Simulation summary

HSEsol run on ordered Hf0.5Ti0.5O2 (Pc), neutral Hf-on-Ti antisite defect, 24-atom host supercell finished: calculated widest gap near the Fermi level = 4.701 eV, calculated gap between filled and empty levels = 4.701 eV; vs measured: Hf0.5Ti0.5O2 (orthorhombic, Pbcn): optical gap = 3.42 eV (nanostructure, nanocrystalline sputtered film, allowed indirect transition, optical transmission)
DFT (PBEsol) run on HfNbCN (R3m), neutral N-on-C antisite defect, 28-atom host supercell finished: mean outward shift of the defect site's first shell of neighbours = 0.019 Å, largest shift of a host atom = 0.031 Å
DFT (PBEsol) run on CoNi3Si8 (Cmmm), substitutional Au impurity at the Ni site (site 1 of 2), site fraction 1/6 (remark: doubtful: it includes the strain energy of another functional's geometry) finished: substitution energy = 2.51 eV
DFT (PBEsol) run on ordered GaP0.25As0.75 (Amm2) finished: volume = 22.0 Å³/atom
WC run on (100)-oriented TiSi2-type titanium digermanide surface, 3.8 Å thin film (remark: doubtful: it includes the strain energy of another functional's geometry) finished: surface energy = 1.57 J/m2
r2SCAN meta-GGA run on ordered Hf0.75Zr0.25O2 (Amm2), substitutional Nb impurity at the Hf site (site 1 of 2), site fraction 1/6 finished: net spin moment of the cell = 1 μB
WC run on Cu3Sn, thin film exposing the (0001) face, thickness: approx. 8 Å finished: calculated band gap = 0.00 eV
DFT-LDA run on (110)-oriented FeCoNi2B2 surface (Fmm2), 5.4 Å thin film (remark: doubtful: it includes the strain energy of another functional's geometry) finished: surface energy = 3.35 J/m2